r2SCAN predicts that the (010) Cu2InAlSe3S surface (space group P1) has a surface energy per unit area of 0.5 J m-2.
r2SCAN gives the (201) HfZrIr2Sb2 surface (space group P-4m2) (remark: may be polar) a surface energy per unit area of 1.9 J m-2.
r2SCAN gives the (10-10) TiTaRe2 surface (space group R-3m) a surface energy per unit area of 3.5 J m-2.
r2SCAN predicts that the (11-24) ordered Hf0.5Ti0.5B2 surface (space group P6/mmm) has a surface energy per unit area of 3.3 J m-2.
r²SCAN+rVV10 gives the (11-20) CsSbP2S6 surface (space group P3) (remark: perhaps lowered by a distortion) a surface energy per unit area of 0.2 J m-2.
r²SCAN+rVV10 gives the (10-13) surface of W2Se3S (space group P3m1) (remark: may be polar) a surface energy per unit area of 1.2 J m-2.
r2SCAN predicts that the (11-21) Sc2WB6 surface (space group P6/mmm) has a surface energy per unit area of 2.6 J m-2.
r²SCAN+U gives the (11-2) Bi2MnTiO6 surface (space group Pc) a surface energy per unit area of 0.9 J m-2.
r²SCAN+rVV10 predicts that the (10-10) AuMo3Te3 surface (space group P63/m) has a surface energy per unit area of 0.2 J m-2.
r2SCAN predicts that the (01-12) Co4Sn6Te3S3 surface (space group R-3) (spin-unpolarized) (remark: may be polar) has a surface energy per unit area of 0.8 J m-2.
r2SCAN gives the (011) surface of Si2TeS3 (space group C2) (remark: may be polar) a surface energy per unit area of 0.6 J m-2.
PBEsol gives the (311) rock-salt germanium arsenide surface a surface energy per unit area of 0.7 J m-2.
r2SCAN gives the (101) surface of KTlRe2O8 (space group I-4) a surface energy per unit area of 0.2 J m-2.
r2SCAN predicts that the (101) ζ-Fe2N-type ditungsten carbide surface has a surface energy per unit area of 2.9 J m-2.
r2SCAN gives the (11-1) KV4O10F surface (space group Cm) a surface energy per unit area of 0.3 J m-2.
r²SCAN+rVV10 gives the (010) magnesium ditelluride surface (space group Pnnm) a surface energy per unit area of 0.5 J m-2.